DFT results

Compound & System & Method & Remark & Energy of molecular adsorption, with negative values meaning bound [eV] \\
\hline
a-SiO2 with a surface OH coverage of 4.1 per nm² & trimethylaluminium adsorbed on a full inhibitor layer of bis(dimethylamino)dimethylsilane (bound by SiMe2(NMe2)2 + H* → SiC4H12N* + C2H7N; 2.1 per nm²), less one molecule per cell,, supercell area of 1.45 nm² & r2SCAN+rVV10 & not checked against measurements; one patch of a glass that a learned potential made; the reference layer relaxed to a lower form; the slab has a lower form & -1.19 \\
amorphous Si3N4 with 4.3 NH2 and 4.3 NH per nm² & isopropanol adsorbed, 1.16 nm² cell & rev-vdW-DF2//r2SCAN+rVV10 & not checked against measurements; one patch of a glass that a learned potential made; the slab has a lower form & -0.84 \\
pristine W(110) & bis(cyclopentadienyl)dimethylhafnium adsorbed on a full inhibitor layer of 3-hexyne (bound by hexyne → C6H9* + ½ H2; 3.4 per nm²), less one molecule per cell,, supercell area of 1.48 nm² & rev-vdW-DF2//r2SCAN+rVV10 & not checked against measurements & -0.67 \\
a-Al2O3 with a surface OH coverage of 7.2 per nm² & H2O adsorbed on a full inhibitor layer of acetylacetone (enol) (bound by Hacac + OH* → C5H7O2* + H2O; 3.6 per nm²), supercell area of 1.11 nm² & ωB97M-V//r2SCAN+rVV10 & r2SCAN+rVV10 missed its lab check on layers' densities and losses; one patch of a glass that a learned potential made; the slab has a lower form & -0.83 \\
pristine Ru(0001) & methoxo(methyl)bis(methylcyclopentadienyl)hafnium adsorbed on a full inhibitor layer of 3-hexyne (bound by hexyne → C6H9* + ½ H2; 3.2 per nm²), less one molecule per cell,, supercell area of 1.57 nm² & r2SCAN+rVV10 & not checked against measurements & -0.70 \\